Compound	Case	Functional	Result
[GeF$_4$(OH)(H$_2$O)]− in water	singlet octahedral complex	B3LYP-D4/C-PCM with no outer waters	smallest bond length between Ge and F 1.812 angstrom; d$_{max}$(Ge–F) 1.831 angstrom; d(Ge–OH) 1.827 angstrom; Ge–O(water) bond distance 2.123 angstrom
[GeF$_2$(OH)$_3$]− in water	trigonal-bipyramidal coordination, total spin 0	B3LYP-D4/C-PCM with no outer waters	smallest bond length between Ge and F 1.838 angstrom; d$_{max}$(Ge–F) 1.884 angstrom; d(Ge–OH) 1.803 angstrom